First-principles data

At the r²SCAN+rVV10 level, an inhibitor layer of pyridine (bound by pyridine → pyridine*) on disordered RuO2 layer on Ru(0001), with 3.8 OH per nm² (a model of ruthenium's native oxide) (1.57 nm² cell, 0.6 molecules per nm²) (remark: one patch of a glass that a learned potential made) shows a work function (WF) of 4.43 eV. At the r²SCAN+rVV10 level, an inhibitor layer of 1,2-ethanedithiol (bound by ethanedithiol → C2H5S2* + ½ H2) on pristine W(110) (1.48 nm² cell, 0.7 molecules per nm²) shows a work function (WF) of 3.96 eV. At the r²SCAN+rVV10 level, a full inhibitor layer of aniline (bound by aniline → C6H6N* + ½ H2) on Mo(110) with a (2×1) overlayer of 0.5 ML O in threefold hollow sites (1.82 nm² cell, 3.9 molecules per nm²) shows a work function (WF) of 3.95 eV. According to r²SCAN+rVV10, a full inhibitor layer of 3-hexyne (bound by hexyne + H* → C6H11*) on O-terminated TiN(111) with 1 ML O on the sites of the next N layer and H on 1/3 of the O atoms (1.62 nm² cell, 3.1 molecules per nm²) has a work function (WF) of 3.50 eV. According to r²SCAN+rVV10, a full inhibitor layer of CF3C2H4SH (bound by CF3C2H4SH → C3H4SF3* + ½ H2) on pristine Cu(111) (1.48 nm² cell, 6.1 molecules per nm²) has a work function (WF) of 5.44 eV. According to r²SCAN+rVV10, a full inhibitor layer of (dimethylamino)trimethylsilane (bound by SiMe3(NMe2) → SiC4H12N* + CH3*) on bare W-terminated (0001) surface of WC (0.88 nm² cell, 1.1 molecules per nm²) (remark: another form of the layer is likelier; sensitive to the site; this form may be reached only by further steps) has a work function (WF) of 3.35 eV. According to r²SCAN+rVV10, a full inhibitor layer of ethanol (bound by EtOH → C2H5O* + ½ H2) on bare cubic-phase TaN(100) with a distortion (1.54 nm² cell, 7.8 molecules per nm²) (remark: its electronic state is in doubt) has a work function (WF) of 3.05 eV.